{"formula": "Cu1 Er3 S7 Si1", "sg": "No. 173", "xc": "HSE06", "optical permittivity ε_opt": 6.53, "index of refraction": 2.55, "double refraction": 0.044, "reflectance R (hν < Eg)": 0.191, "αe [Å³ per formula unit]": 36.4}